{"formula": "silicon nitride wet-etch step in which water, aided by HF, cleaves the Si-N bond of the model cluster Si(NH2)3-N(SiH3)2 in aqueous solution", "case": "associative pathway, 3 additional explicit waters, etchant concentration 1 mol/L", "xc": "ωB97M-V/SMD//B3LYP-D4", "remark": "this method missed its lab check; the change with temperature is unreliable; probably overstates the barrier, as another protonated group would leave first; ωB97M-V's Si-N barriers are far below those from measured etch rates", "activation free energy at 80 °C (largest rise from the reactants or any earlier minimum) [kJ/mol]": 94.3, "log10 of the pseudo-first-order Eyring rate constant per bond in s⁻¹ at 80 °C and 1 mol/L etchant": -1.1}
{"formula": "Si-O bond breaking by H2PO4⁻(aq) in SiO2 modeled as a SiF3-OSi(OH)3 cluster", "case": "associative pathway, 3 additional explicit waters, etchant concentration 1 mol/L", "xc": "ωB97M-V/SMD//B3LYP-D4", "remark": "this method missed its lab check; the change with temperature is unreliable", "activation free energy at 80 °C (largest rise from the reactants or any earlier minimum) [kJ/mol]": 35.9, "log10 of the pseudo-first-order Eyring rate constant per bond in s⁻¹ at 80 °C and 1 mol/L etchant": 7.6, "activation free energy at 160 °C (largest rise from the reactants or any earlier minimum) [kJ/mol]": 38.7, "log10 of the pseudo-first-order Eyring rate constant per bond in s⁻¹ at 160 °C and 1 mol/L etchant": 8.3}
{"formula": "HF-induced splitting of Si(OH)3-OSi(OH)F2 (SiO2 model cluster) at its Si–O bond with H3O⁺ as co-reactant under aqueous conditions", "case": "3 additional explicit water molecules, 1 M preassociated etchant, associative pathway", "xc": "ωB97M-V/SMD//B3LYP-D4", "remark": "this method missed its lab check; the change with temperature is unreliable", "activation free energy at 80 °C (largest rise from the reactants or any earlier minimum) [kJ/mol]": 71.4, "log10 of the per-bond transition state theory rate in s⁻¹ at 80 °C with 1 M preformed etchant complex": 2.3}
{"formula": "aqueous cleavage of the Si-O bond of Si(CH3)3-OSi(OH)3 (a cluster model of a silylated oxide or low-k film) by water (helped by H2SO4)", "case": "direct reaction with 1 M pre-associated etchant without forming an adduct, 3 extra explicit solvent waters", "xc": "ωB97M-V/SMD//B3LYP-D4", "remark": "this method missed its lab check; the change with temperature is unreliable", "activation free energy at 80 °C (largest rise from the reactants or any earlier minimum) [kJ/mol]": 93.2, "log10 of the per-bond transition state theory rate in s⁻¹ at 80 °C with 1 M preformed etchant complex": -0.9, "activation free energy at 160 °C (largest rise from the reactants or any earlier minimum) [kJ/mol]": 108.2, "log10 of the per-bond transition state theory rate in s⁻¹ at 160 °C with 1 M preformed etchant complex": -0.1}
{"formula": "Ti(OH)3-NH2 + HF/H3O⁺ reaction (aq, Ti–N cleavage, cluster model of oxidized Ti nitride surface)", "case": "explicit solvation by 3 extra waters, 1 molar etchant in preassociated form, bond from metal to entering group formed first", "xc": "ωB97M-V/SMD//B3LYP-D4", "remark": "this method missed its lab check; the change with temperature is unreliable; the metal has fewer neighbors than in many solids, so may react far more easily than its film; the metal may hold too few waters; ωB97M-V's barriers on metals are below measured ones", "activation free energy at 80 °C (largest rise from the reactants or any earlier minimum) [kJ/mol]": 43.7, "log10 of the per-bond transition state theory rate in s⁻¹ at 80 °C with 1 M preformed etchant complex": 6.4}
{"formula": "Sn-O bond breaking by OH⁻(aq) in SnO2 modeled as a Sn(OH)3-OSn(OH)3 cluster", "case": "hydrolysis in 1 M etchant with 2 extra explicit solvent waters", "xc": "ωB97M-V/SMD//B3LYP-D4", "remark": "this method missed its lab check; the change with temperature is unreliable; the metal has fewer neighbors than in many solids, so may react far more easily than its film; the metal may hold too few waters; ωB97M-V's barriers on metals are below measured ones; forms with a further bridge, which can be much lower, were left out", "activation free energy at 80 °C (largest rise from the reactants or any earlier minimum) [kJ/mol]": 49.6, "log10 of the pseudo-first-order Eyring rate constant per bond in s⁻¹ at 80 °C and 1 mol/L etchant": 5.5}
{"formula": "Si–Si bond rupture in aqueous medium with NH2O⁻ as the etching species (silicon represented by the cluster Si(OH)3–SiH3)", "case": "associative pathway, 3 additional explicit waters, etchant concentration 1 mol/L", "xc": "ωB97M-V/SMD//B3LYP-D4", "remark": "this method missed its lab check; the change with temperature is unreliable; B3LYP-D4 and ωB97M-V disagree, so the saddle may be misplaced", "activation free energy at 80 °C (largest rise from the reactants or any earlier minimum) [kJ/mol]": 38.7, "log10 of the pseudo-first-order Eyring rate constant per bond in s⁻¹ at 80 °C and 1 mol/L etchant": 7.1}
{"formula": "aqueous cleavage of the Hf-N bond of Hf(NH2)3-NHHf(NH2)3 (a cluster model of a nitrogen-rich nitride of Hf) by HCl", "case": "explicit solvation by 3 extra waters, 1 molar etchant in preassociated form, bond from metal to entering group formed first", "xc": "ωB97M-V/SMD//B3LYP-D4", "remark": "this method missed its lab check; the change with temperature is unreliable; rough, as its top isn't a saddle; the metal has fewer neighbors than in many solids, so may react far more easily than its film; the metal may hold too few waters; ωB97M-V's barriers on metals are below measured ones; forms with a further bridge, which can be much lower, were left out", "activation free energy at 80 °C (largest rise from the reactants or any earlier minimum) [kJ/mol]": 58.7, "log10 of the per-bond transition state theory rate in s⁻¹ at 80 °C with 1 M preformed etchant complex": 4.2}
{"formula": "OH⁻-induced splitting of the Zr–N bond in the oxidized zirconium nitride surface model Zr(OH)3-NH2 under aqueous conditions", "case": "hydrolysis in 1 M etchant with 3 extra explicit solvent waters", "xc": "ωB97M-V/SMD//B3LYP-D4", "remark": "this method missed its lab check; the change with temperature is unreliable; the metal has fewer neighbors than in many solids, so may react far more easily than its film; the metal may hold too few waters; ωB97M-V's barriers on metals are below measured ones", "activation free energy at 80 °C (largest rise from the reactants or any earlier minimum) [kJ/mol]": 41.0, "log10 of the pseudo-first-order Eyring rate constant per bond in s⁻¹ at 80 °C and 1 mol/L etchant": 6.8}
{"formula": "aqueous etch step in which water, assisted by NH3, cleaves the Si-Si bond of the Si cluster model Si(SiH3)(OH)2-SiH3", "case": "associative pathway, 3 additional explicit waters, etchant concentration 1 mol/L", "xc": "ωB97M-V/SMD//B3LYP-D4", "remark": "this method missed its lab check; the change with temperature is unreliable", "activation free energy at 80 °C (largest rise from the reactants or any earlier minimum) [kJ/mol]": 63.3, "log10 of the pseudo-first-order Eyring rate constant per bond in s⁻¹ at 80 °C and 1 mol/L etchant": 3.5}
{"formula": "Si–Si bond cleavage by aqueous OH⁻ at the (111)-like SiH-Si corner site of the H-terminated Si10 cage cluster", "case": "reactants plus 3 explicit H2O, etchant conc. 1 M, direct non-adduct route", "xc": "ωB97M-V/SMD//B3LYP-D4", "remark": "this method missed its lab check; the change with temperature is unreliable", "activation free energy at 80 °C (largest rise from the reactants or any earlier minimum) [kJ/mol]": 78.3, "log10 of the pseudo-first-order Eyring rate constant per bond in s⁻¹ at 80 °C and 1 mol/L etchant": 1.3}
{"formula": "Si–Si cleavage step in silicon wet etching by aqueous HF2⁻ with NH4⁺ (cluster model Si(SiH3)(OH)2-SiH3)", "case": "3 additional explicit water molecules, 1 M preassociated etchant, associative pathway", "xc": "ωB97M-V/SMD//B3LYP-D4", "remark": "this method missed its lab check; the change with temperature is unreliable", "activation free energy at 80 °C (largest rise from the reactants or any earlier minimum) [kJ/mol]": 63.9, "log10 of the per-bond transition state theory rate in s⁻¹ at 80 °C with 1 M preformed etchant complex": 3.4}
{"formula": "Si-Ge bond breaking by OH⁻(aq) in SiGe modeled as a Si(GeH3)(OH)2-GeH3 cluster", "case": "associative pathway, 3 additional explicit waters, etchant concentration 1 mol/L", "xc": "ωB97M-V/SMD//B3LYP-D4", "remark": "this method missed its lab check; the change with temperature is unreliable; ωB97M-V's barriers for Ge and SiGe are far above those from measured etch rates", "activation free energy at 80 °C (largest rise from the reactants or any earlier minimum) [kJ/mol]": 50.0, "log10 of the pseudo-first-order Eyring rate constant per bond in s⁻¹ at 80 °C and 1 mol/L etchant": 5.5}
{"formula": "the aqueous oxidation of the Si-Ge bond of Si(OSiH3)(GeH3)2-GeH3 (a cluster model of SiGe under its native oxide) by H2O2", "case": "3 further explicit waters, etchant at 1 mol/L, multistep oxidation", "xc": "ωB97M-V/SMD//B3LYP-D4", "remark": "this method missed its lab check; the change with temperature is unreliable; ωB97M-V's barriers for Ge and SiGe are far above those from measured etch rates", "activation free energy at 80 °C (largest rise from the reactants or any earlier minimum) [kJ/mol]": 115.2, "log10 of the pseudo-first-order Eyring rate constant per bond in s⁻¹ at 80 °C and 1 mol/L etchant": -4.2}
{"formula": "water-induced Si-C bond scission in the SiF3-CH(SiH3)2 cluster model of SiC or SiCO in aqueous solution", "case": "3 additional explicit water molecules, pure water, associative mechanism", "xc": "ωB97M-V/SMD//B3LYP-D4", "remark": "this method missed its lab check; the change with temperature is unreliable", "activation free energy at 80 °C (largest rise from the reactants or any earlier minimum) [kJ/mol]": 153.0, "log₁₀(k_TST/s⁻¹) per bond (pure H₂O, 80 °C)": -9.8, "activation free energy at 160 °C (largest rise from the reactants or any earlier minimum) [kJ/mol]": 166.6, "log₁₀(k_TST/s⁻¹) per bond (pure H₂O, 160 °C)": -7.1}
{"formula": "the aqueous cleavage of the Si-O bond of Si(OH)2-O in the ring Si(OH)2O(SiH2O)3 (a cluster model of SiO2) by acid hydrolysis with H3O⁺", "case": "3 further explicit waters, etchant at 1 mol/L, associative path", "xc": "ωB97M-V/SMD//B3LYP-D4", "remark": "this method missed its lab check; the change with temperature is unreliable; probably too high, as the hydronium must stay beside the bond", "activation free energy at 80 °C (largest rise from the reactants or any earlier minimum) [kJ/mol]": 101.1, "log10 of the pseudo-first-order Eyring rate constant per bond in s⁻¹ at 80 °C and 1 mol/L etchant": -2.1, "activation free energy at 160 °C (largest rise from the reactants or any earlier minimum) [kJ/mol]": 118.5, "log10 of the pseudo-first-order Eyring rate constant per bond in s⁻¹ at 160 °C and 1 mol/L etchant": -1.3}
{"formula": "aqueous cleavage of the Si-O bond of Si(CH3)3-OSi(OH)3 (a cluster model of a silylated oxide or low-k film) by HO2⁻ (keeping its O-O bond)", "case": "associative pathway, 3 additional explicit waters, etchant concentration 1 mol/L", "xc": "ωB97M-V/SMD//B3LYP-D4", "remark": "this method missed its lab check; the change with temperature is unreliable", "activation free energy at 80 °C (largest rise from the reactants or any earlier minimum) [kJ/mol]": 74.5, "log10 of the pseudo-first-order Eyring rate constant per bond in s⁻¹ at 80 °C and 1 mol/L etchant": 1.9}
{"formula": "splitting of the Si–N linkage of Si(OSiH3)(NH2)2-NHSiH3 (a molecular model of silicon oxynitride) by HF acting with the H3O⁺ cation in aqueous media", "case": "3 additional explicit water molecules, 1 M preassociated etchant, associative pathway", "xc": "ωB97M-V/SMD//B3LYP-D4", "remark": "this method missed its lab check; the change with temperature is unreliable; probably overstates the barrier, as another protonated group would leave first; ωB97M-V's Si-N barriers are far below those from measured etch rates", "activation free energy at 80 °C (largest rise from the reactants or any earlier minimum) [kJ/mol]": 20.1, "log10 of the per-bond transition state theory rate in s⁻¹ at 80 °C with 1 M preformed etchant complex": 9.9}
{"formula": "aqueous Ga-N scission with HCl as the etching species (Ga(OH)2(H2O)-NH2 cluster for GaN)", "case": "explicit solvation by 3 extra waters, 1 molar etchant in preassociated form, bond from metal to entering group formed first", "xc": "ωB97M-V/SMD//B3LYP-D4", "remark": "this method missed its lab check; the change with temperature is unreliable; the metal has fewer neighbors than in many solids, so may react far more easily than its film; the metal may hold too few waters; ωB97M-V's barriers on metals are below measured ones", "activation free energy at 80 °C (largest rise from the reactants or any earlier minimum) [kJ/mol]": 39.5, "log10 of the per-bond transition state theory rate in s⁻¹ at 80 °C with 1 M preformed etchant complex": 7.0}
{"formula": "aqueous H2O2 oxidation, with HCl participating, of the Si–Ge bond in a cluster mimicking SiGe (Si(GeH3)(OH)2-GeH3)", "case": "3 additional explicit water molecules, 1 M preassociated etchant, stepwise oxidation", "xc": "ωB97M-V/SMD//B3LYP-D4", "remark": "this method missed its lab check; the change with temperature is unreliable; ωB97M-V's barriers for Ge and SiGe are far above those from measured etch rates", "activation free energy at 80 °C (largest rise from the reactants or any earlier minimum) [kJ/mol]": 106.3, "log10 of the per-bond transition state theory rate in s⁻¹ at 80 °C with 1 M preformed etchant complex": -2.9}
{"formula": "HF-induced splitting of Si(OSiH3)2F-OSiH3 (SiO2 model cluster) at its Si–O bond with H3O⁺ as co-reactant under aqueous conditions", "case": "3 additional explicit water molecules, 1 M preassociated etchant, associative pathway", "xc": "ωB97M-V/SMD//B3LYP-D4", "remark": "this method missed its lab check; the change with temperature is unreliable", "activation free energy at 80 °C (largest rise from the reactants or any earlier minimum) [kJ/mol]": 75.3, "log10 of the per-bond transition state theory rate in s⁻¹ at 80 °C with 1 M preformed etchant complex": 1.7}
{"formula": "oxidation of the Ge–Sn linkage in the GeSn model compound GeH2(OH)–SnH3 with AcOOH in H2O", "case": "3 extra explicit waters, c(etchant) = 1 mol/L, oxidation in one step", "xc": "ωB97M-V/SMD//B3LYP-D4", "remark": "this method missed its lab check; the change with temperature is unreliable; B3LYP-D4 and ωB97M-V disagree, so the saddle may be misplaced; probably too high, as this functional overestimates saddles with a long O-O bond", "activation free energy at 80 °C (largest rise from the reactants or any earlier minimum) [kJ/mol]": 132.9, "log10 of the pseudo-first-order Eyring rate constant per bond in s⁻¹ at 80 °C and 1 mol/L etchant": -6.8}
{"formula": "aqueous etch step in which water, assisted by HF, cleaves the Si-Si bond of the Si cluster model Si(SiH3)2(OH)-SiH3", "case": "associative pathway, 3 additional explicit waters, etchant concentration 1 mol/L", "xc": "ωB97M-V/SMD//B3LYP-D4", "remark": "this method missed its lab check; the change with temperature is unreliable", "activation free energy at 80 °C (largest rise from the reactants or any earlier minimum) [kJ/mol]": 136.9, "log10 of the pseudo-first-order Eyring rate constant per bond in s⁻¹ at 80 °C and 1 mol/L etchant": -7.4}
{"formula": "the aqueous cleavage of the Hf-O bond of HfF3-OSi(OH)3 (a cluster model of a silicate of Hf) by H3PO4", "case": "3 further explicit waters, etchant at 1 mol/L, a path on which the metal first binds the new group", "xc": "ωB97M-V/SMD//B3LYP-D4", "remark": "this method missed its lab check; the change with temperature is unreliable; rough, as its top isn't a saddle; the metal has fewer neighbors than in many solids, so may react far more easily than its film; the metal may hold too few waters; ωB97M-V's barriers on metals are below measured ones; forms with a further bridge, which can be much lower, were left out", "activation free energy at 80 °C (largest rise from the reactants or any earlier minimum) [kJ/mol]": 65.3, "log10 of the pseudo-first-order Eyring rate constant per bond in s⁻¹ at 80 °C and 1 mol/L etchant": 3.2, "activation free energy at 160 °C (largest rise from the reactants or any earlier minimum) [kJ/mol]": 66.4, "log10 of the pseudo-first-order Eyring rate constant per bond in s⁻¹ at 160 °C and 1 mol/L etchant": 5.0}